First-principles data

HSE06 on r²SCAN geometries gives a Zn atom (bonded to 5 O at 2.02 to 2.21 Å) in amorphous InGaZnO4 (cooled at 270 K/ps) (defect-free, quenched sample 3) (remark: such values missed their lab check; a learned potential made the glass) a ⁶⁷Zn quadrupolar coupling constant C_Q of 18.4 MHz.